Q: What does HSE06-D3(BJ)//r2SCAN+rVV10 give for the reaction PH3(g) → PH2* + H* (dissociative adsorption; PH2 goes to the Si atom and H to the Ge atom) at two neighbouring rebonded atoms at a step's foot (bare Si and bare Ge) on otherwise hydrogen-covered silicon (001)-(2×1) surface with SB steps in the rebonded configuration (4.73 nm² supercell) (remark: r2SCAN+rVV10 missed its lab check on barriers)?
A: The barrier height referenced to the adsorbed state is 0.21 eV, the ΔE‡ measured from the infinitely separated reactants is -1.10 eV and the reverse reaction barrier is 1.27 eV.

Task: estimate the HSE06-D3(BJ)//r2SCAN+rVV10 result for the reaction O-AlEt2* + H2O → O-AlEt(OH)* + C2H6 (co-reactant's ligand exchange; following O-H* + AlEt3 → O-AlEt2* + C2H6; the grafted Al is bonded to one O and one OH of the surface) on α-cristobalite SiO2(101) with single silanols (one OH per surface Si) at 4.9 per nm² (1.63 nm² supercell) (remark: r2SCAN+rVV10 missed its lab check on barriers).
Answer: barrier height referenced to the adsorbed state 0.80 eV, ΔE‡ measured from the infinitely separated reactants -0.21 eV and Ea,rev (from adsorbed products) 1.15 eV

Task: estimate the rev-vdW-DF2//r2SCAN+rVV10 result for the etch step (*Ge)2(*SiF)SiF → the surface without it + SiF2(g) (SiF2 leaving, with its neighbour's F; Ge in place of two of the site's Si neighbours) on Si(100)(2×1)-F, one F atop each dimer atom (1.18 nm² supercell) (remark: r2SCAN+rVV10 missed its lab check on barriers; for the first to leave a perfect terrace; the products lie above the transition state; the saddle covers only part of the step).
Answer: E_act 3.49 eV and overall barrier including desorption (largest rise from any state to a later one) 3.70 eV

Q: What does r2SCAN+rVV10 give for the reaction SiMe2(tBu)(NMe2) → C8H20NSi* + H* (by C-H scission; SiMe2(tBu)(NMe2) = (tert-butyl)(dimethylamino)dimethylsilane) on bare copper(111) (surface cell area 0.88 nm²) (remark: this method missed its lab check on barriers)?
A: The surface reaction barrier starting from the adsorbed state is 0.91 eV and the transition-state level, with the zero of energy at the separated reactants is 0.02 eV.

Task: estimate the optB88-vdW//r2SCAN+rVV10 result for the reaction NH2* + APTES → C9H22NO3Si* + NH3 (APTES = (3-aminopropyl)triethoxysilane) on a-Si3N4 slab terminated by NH2 (4.3 nm⁻²) and NH (4.3 nm⁻²) (surface cell area 1.16 nm²) (remark: r2SCAN+rVV10 missed its lab check on barriers; crowded by its periodic images; its edge-sharing tetrahedra may be unusually reactive; one patch of a glass that a learned potential made; the slab has a lower form).
Answer: surface reaction barrier starting from the adsorbed state 1.72 eV and transition-state level, with the zero of energy at the separated reactants 0.17 eV

Task: estimate the r2SCAN+rVV10 result for the reaction SnH4(g) + H* → SnH3* + H2(g) (exchange with a surface group; the two bonds swap partners) at a surface Ge atom on H-covered Ge(110) (1.36 nm² cell) (remark: not checked against measurements).
Answer: barrier height referenced to the adsorbed state 1.74 eV, ΔE‡ measured from the infinitely separated reactants 1.56 eV and overall energy barrier including desorption (largest rise from any state to a later one) 1.74 eV

Q: What does rev-vdW-DF2//r2SCAN+rVV10 give for the reaction O-H* + Ru(EtCp)2 → O-Ru(EtCp)* + EtCpH (first ligand exchange) on hydroxylated m-HfO2(-111), OH_t = 2.3 nm⁻² and OH_br = 2.3 nm⁻² (t = terminal, br = bridging) (1.31 nm² supercell) (remark: r2SCAN+rVV10 missed its lab check on barriers; the reference surface relaxed to a lower form)?
A: The barrier height referenced to the adsorbed state is 1.83 eV, the ΔE‡ measured from the infinitely separated reactants is 0.98 eV, the Ea,rev (from adsorbed products) is 0.29 eV and the overall energy barrier including desorption (largest rise from any state to a later one) is 2.72 eV.

Q: What does r2SCAN+rVV10 give for the etch step *ReF + *F → ReF2(g) (the Re is an adatom, and takes F from the terrace) on Re(0001) with 1.0×10¹⁴ cm⁻² F adsorbed on the terrace (1.05 nm² supercell) (remark: not checked against measurements; a higher saddle may lie on the way)?
A: The E_act is 0.72 eV and the reverse activation barrier relative to the adsorbed products is 0.74 eV.

Q: What does rev-vdW-DF2 on r2SCAN+rVV10 geometries give for the reaction P-O + H2O → P-OH + H-O of one molecule with one P-O bond in borophosphosilicate glass with three B and two P to 14 Si (modelled as Si28B6P4O75) (mean over 3 typical bonds) (remark: barely checked against measurements; the glass is a bond-switching model; probably about 0.2 eV too low, to judge by coupled cluster on molecules; the H passes by way of another atom; includes the molecule's move from another atom, where it may react more easily; at some sites a higher saddle may lie on the way)?
A: The ETS − E(lowest state of the molecule beside the bond) is 1.84 eV.

Q: What does HSE06-D3(BJ)//r2SCAN+rVV10 give for the etch step (*C)3SiH + HCl(g) → (*C)3SiCl + H2(g) (HCl replacing H) on hydrogen-terminated 4H-SiC(0001) with one Si-H bond per top-layer Si atom (cell area 0.98 nm²) (remark: r2SCAN+rVV10 missed its lab check on barriers; on the hexagonally stacked one of this polytype's two terraces)?
A: The E_act (adsorbed reactants → TS) is 1.73 eV, the transition-state energy minus the sum of the isolated reactant energies is 1.56 eV, the Ea,rev (from adsorbed products) is 2.57 eV and the overall energy barrier (largest increase from any state to a subsequent one, including desorption) is 1.73 eV.

Q: What does rev-vdW-DF2//r2SCAN+rVV10 give for the reaction C2H5* + H2 → C2H6 + H* at a full inhibitor layer of iodoethane (bound by EtI + H* → C2H5* + HI; 4.5 per nm²) on amorphous Al2O3 with 7.2×10¹⁴ OH/cm² (surface cell area 1.11 nm²) (remark: r2SCAN+rVV10 missed its lab check on layers' densities and losses; one patch of a glass that a learned potential made; the slab has a lower form)?
A: The surface reaction barrier starting from the adsorbed state is 3.43 eV, the transition-state level, with the zero of energy at the separated reactants is 3.31 eV and the ΔE, separated reactants → separated products is -1.07 eV.

Q: What does optB88-vdW//r2SCAN+rVV10 give for the reaction MoOF4 → MoOF4* (between the inhibitors) at a full inhibitor layer of butanethiol (bound by BuSH → C4H9S* + ½ H2; 5.6 per nm²), less one molecule per cell, on clean TiN(100) (surface cell area 1.78 nm²) (remark: not checked against measurements; the adsorbed precursor is ionized, so this holds only at about one per cell; the reference layer relaxed to a lower form; the top may be a constrained point on the way into the layer)?
A: The surface reaction barrier starting from the adsorbed state is 0.47 eV.